DFT results

The reaction O-H* + O-Ti(C5Me5)(OMe)2* → (O)2Ti(C5Me5)(OMe)* + MeOH (later ligand exchange; following O-H* + Ti(C5Me5)(OMe)3 → O-Ti(C5Me5)(OMe)2* + MeOH; the grafted Ti is bonded to one O of the surface) on SiO2 (amorphous, OH coverage 4.1 nm⁻²) (1.45 nm² cell) was studied in rev-vdW-DF2//r²SCAN+rVV10 (remark: not checked against measurements; one patch of a glass that a learned potential made), where its reaction energy (to the separated products, at the best site found) equals 0.93 eV. Within RPBE//rev-vdW-DF2, the reaction OH* → H* + O* on Ir(211) precovered with 9.1 O per nm² (1.09 nm² cell) (remark: not checked against measurements; the layer rearranges into a higher form than its reference, and a lower one may exist; the layer rearranges into a lower form than its reference; the layer has a lower arrangement that the search missed; the search may have missed a lower arrangement of the layer) is found to have a reaction energy (each species adsorbed separately) of 0.78 eV.